Calculated properties

compound; space group; theory; result; observed
Cs₃Na₂In₃Br₁₂; P4̄m2, #115; DFT (r2SCAN); "ρ 4.23 g/cc; formation energy with respect to competing phases 27 meV/atom; crystal binding energy relative to isolated atoms 2.85 eV atom⁻¹"; -
W8Os2C7; R-3m; DFT-PBEsol; "ρ 17.12 g/cc; D(EF) 0.27 per eV per atom"; -
Mn3W2Br12; P2/m; r²SCAN+U+rVV10; ρ 5.22 g/cc; -
YAlCO; P6₃mc, #186; r²SCAN+D4; "ρ 4.50 g/cc; formation energy with respect to competing phases 24 meV/atom"; -
SrSmIr; Pnma; DFT (r2SCAN); "ρ 8.58 g/cc; formation energy with respect to competing phases 32 meV/atom; D(EF) 0.32 per eV per atom"; -
MnPa₂O₆; C2/c, #15; DFT (r2SCAN); "ρ 8.97 g/cc; formation energy with respect to competing phases -42 meV/atom; crystal binding energy relative to isolated atoms 7.13 eV atom⁻¹"; -
half-Heusler NiZnSb; -; DFT (r2SCAN); "ρ 8.03 g/cc; formation energy with respect to competing phases -31 meV/atom; crystal binding energy relative to isolated atoms 3.13 eV atom⁻¹; D(EF) 0.36 per eV per atom"; -
MgSc₂SiO₆; P2₁/c, #14; DFT (r2SCAN); "ρ 4.20 g/cc; formation energy with respect to competing phases 89 meV/atom; crystal binding energy relative to isolated atoms 6.53 eV atom⁻¹"; -
shortite Na₂Ca₂(CO₃)₃; -; DFT (r2SCAN); "ρ 2.64 g/cc; formation energy with respect to competing phases -16 meV/atom; crystal binding energy relative to isolated atoms 5.66 eV atom⁻¹"; density 2.61 g/cm³ (shortite, 298 K, X-ray)
Pb2(IO3)F3; C2/m; r²SCAN+rVV10; "ρ 6.86 g/cc; crystal binding energy relative to isolated atoms 3.67 eV atom⁻¹"; -
LaCoO₃; C2/c, #15; r²SCAN+U; ρ 6.88 g/cc; LaCoO3 (perovskite, R-3c): density 7.3 g/cm³ (from unit-cell volume)
Mn2SnSe4; Cmmm; DFT (r2SCAN); "ρ 5.59 g/cc; formation energy with respect to competing phases 20 meV/atom; crystal binding energy relative to isolated atoms 3.53 eV atom⁻¹"; -